Simulation summary

HSE06 predicts that an interstitial C defect in the near-interface region of a SiO2/4H-SiC(1-100) stack (6.2 Å into the 4H-SiC from interface 2, bonded to 1 C + 2 Si at charge +2, bonded to 4 Si at charge -2) (remark: one site in one model; its depth differs with its charge; this method missed its lab check) has a (0/-1) charge transition level above the VBM of 4H-SiC of 2.29 eV, a 0/-1 defect level measured down from the conduction-band bottom of 4H-SiC of 0.85 eV, a defect level (0/-1) above EV of a-SiO2 of 4.78 eV and an E_CBM(a-SiO2) − ε(0/-1) of 2.69 eV.